Calculated properties

Q: What does PET-OMat-S (machine-learned potential) give for orthorhombic Ag2ZnGeSe4 (Fmm2)?
A: The mean atomic volume is 25.7 Å³/atom.